Simulation summary

tetragonal barium lead titanium oxide (BaPbTi2O6) (P4mm); r2SCAN (remark: doubtful: it includes the strain energy of another functional's geometry); ΔH_mix relative to PbTiO3 (P4mm) and BaTiO3 (P4mm) 10.35 meV per atom